First-principles data

| formula | system | method | theoretical band gap [eV] | experiment |
|---|---|---|---|---|
| cubic ZnS | (110) face, 15.2 Å film | DFT-HSE06 | 3.60 | bulk ZnS (zincblende, F-43m): band gap = 3.54 eV (300 K, direct) |